Within HSE06+D3(BJ), CdO₄SnZn₂ (space group Imm2) is found to have a calculated smallest direct gap of 2.111 eV.
Within BLYP+D3, K₃O₄Sb (space group P4̄3n) (ε_biax = -4.5% in the (001) plane) is found to have a calculated smallest direct gap of 2.989 eV.
Within DD-RSH-CAM, C₆H₄S₄ (space group P2₁/c) is found to have a calculated smallest direct gap of 3.146 eV.
Within HSE06 hybrid DFT, β-YDS is found to have a calculated smallest direct gap of 6.624 eV.